Computed values

According to DFT (r2SCAN), AsGaNi₆ (P4/mmm, No. 123) has a log moment slope with log volume of 4.05 and a hydrostatic bulk modulus of 207 GPa. At the DFT (r2SCAN) level, AlNi₆Si (P4/mmm, No. 123) shows a log moment slope with log volume of 1.23 and a hydrostatic bulk modulus of 220 GPa. At the DFT (r2SCAN) level, Ni₃Pt (C2/m, No. 12) shows a log moment slope with log volume of 0.95 and a hydrostatic bulk modulus of 209 GPa. At the DFT (r2SCAN) level, Al₃Mn₄V₂ (P3̄m1, No. 164) shows a log moment slope with log volume of 1.04 and a hydrostatic bulk modulus of 103 GPa.